* Sc2(TeO3)3 [P21/c]: r²SCAN highest polar LO phonon frequency 836 cm^-1
* monoclinic Bi6TiV2O16 [No. 5]: r²SCAN highest polar LO phonon frequency 939 cm^-1
* trigonal ordered MgTe0.8S0.2 [No. 156]: r2SCAN and r2SCAN+rVV10 highest polar LO phonon frequency 389 cm^-1
* monoclinic Al2Te5 [No. 12]: r2SCAN and r2SCAN+rVV10 highest polar LO phonon frequency 366 cm^-1
* SrLaAsS [R3m]: r2SCAN and r2SCAN+rVV10 highest polar LO phonon frequency 256 cm^-1
* monoclinic Sr2CdWO6: r²SCAN highest polar LO phonon frequency 729 cm^-1
* triclinic DyCuW2O8 [No. 2]: r²SCAN highest polar LO phonon frequency 916 cm^-1
* orthorhombic Sr2Ga2O5 [No. 61]: r²SCAN highest polar LO phonon frequency 743 cm^-1